Computed values

beta-Nb2C (P-31m), (10-10) surface, 6.2 Å film by rev-vdW-DF2 (remark: doubtful: it includes the strain energy of another functional's geometry) → surface energy 3.3 J/m2
(0001)-oriented rhombohedral RhPd₃As₈ surface (R3̄), d_slab = 10.4 Å by DFT (LDA) (remark: doubtful: it includes the strain energy of another functional's geometry) → surface energy 1.4 J/m2
(101̄1)-oriented rhombohedral FeNi₆ surface (R3̄), d_slab = 12.3 Å by HISS (remark: doubtful: it includes the strain energy of another functional's geometry) → surface energy 1.3 J/m2
(010)-oriented monoclinic MgHgS₂ surface (Cm), d_slab = 4.1 Å by DFT-PBEsol → surface energy 0.4 J/m2
(112̄0)-oriented trigonal Cu₂HfP₂ surface (P3̄m1), d_slab = 9.4 Å by hybrid DFT (HSE06) (remark: doubtful: it includes the strain energy of another functional's geometry) → surface energy 1.2 J/m2
AgInSn (R3m), (11-20) surface, 6.7 Å film by hybrid DFT (HSE06) (remark: doubtful: it includes the strain energy of another functional's geometry) → surface energy 0.3 J/m2
Mg3PtPd2Ga3 (P-62m), (10-10) surface, 18.0 Å film by DFT-PBEsol → surface energy 1.3 J/m2
(100)-oriented tetragonal Zn₇Al surface (I4/mmm), d_slab = 5.8 Å by PET-MAD-S 1.6 (machine-learned potential) → surface energy 1.1 J/m2